formula, system, theory, remark, conduction band minimum below the vacuum level [eV]
In2GaSb3S9, two-dimensional structure, r2SCAN, doubtful, 4.56
CoNbS4 (cobalt niobium sulfide), two-dimensional structure, PBE, -, 5.23
SnSb2S2Te2, "two-dimensional structure, in-plane ε_xx = ε_yy = +1%", r²SCAN+rVV10, doubtful, 4.25
ZrSSe, two-dimensional structure, optB88-vdW, doubtful, 5.41
Sb2SeTe2, "two-dimensional structure, uniaxial Δa/a_0 = -0.5%, with a the shortest lattice vector", PBEsol, doubtful, 4.64
WMoSe4 (tungsten molybdenum selenide), two-dimensional structure, LAK, -, 3.62
thallium monoiodide (TlI), "two-dimensional structure, in-plane ε_xx = ε_yy = +1%", PBEsol, -, 2.66
bismuth thiobromide (BiSBr), two-dimensional structure, HSEsol, -, 4.98
Mo3SSe3Te2, two-dimensional structure, HSE06@PBE, doubtful, 3.39
ScSbTe3, two-dimensional structure, RPBE, -, 4.66
AlPN2, "sheet, +1.6% biaxial strain in its plane", PBE, -, 4.51
WSSe, two-dimensional structure, PBEsol, doubtful, 3.29
WMoS2Se2, "two-dimensional structure, in-plane ε_xx = ε_yy = +2.25%", revTPSS, -, 4.35
GeSSe, sheet, PBEsol, doubtful, 5.90
Tl2O, "sheet, +1.5% biaxial strain in its plane", PBEsol, -, 4.02
In2NCl, two-dimensional structure, PBE, -, 4.66
Bi3SbS6, two-dimensional structure, PBE, doubtful, 5.27
WO2, sheet, HSE06, -, 4.84
zinc(II) chloride (ZnCl2), "two-dimensional structure, in-plane ε_xx = ε_yy = +2%", r²SCAN+D3(BJ), -, 2.99
HfSn2SSe5, "two-dimensional structure, in-plane ε_xx = ε_yy = -0.75%", LDA, -, 5.69
silicon monophosphide (SiP), "two-dimensional structure, in-plane ε_xx = ε_yy = +1%", HSE06@PBE, -, 3.70
WV2MoO10 (tungsten vanadium molybdenum oxide), "two-dimensional structure, in-plane ε_xx = ε_yy = +0.5%", rev-vdW-DF2, -, 5.69
Sb2O2ClBr, two-dimensional structure, PBEsol+D3, -, 4.93
CrFeBr6, "sheet, -1.6% biaxial strain in its plane", revPBE, not the ground state, 5.86
Mo2SSe3, sheet, r2SCAN, doubtful, 3.78
BiSbTe3, two-dimensional structure, HSE06, -, 4.39
stannous iodide (SnI2), "two-dimensional structure, keeping the GeI2 lattice", MS2, -, 3.07
SnZrTiS6 (tin zirconium titanium sulfide), two-dimensional structure, HSE06, -, 5.73
PtSe2, sheet, PBEsol, -, 4.35
PbBr2, "sheet, +1.2% biaxial strain in its plane", PBEsol, -, 4.32
Al2InGaTeSe3, "two-dimensional structure, in-plane ε_xx = ε_yy = -2%", PBE, doubtful, 3.88
TiZrSe4 (titanium zirconium selenide), "two-dimensional structure, keeping the HfZrSe4 lattice", PBEsol, -, 5.41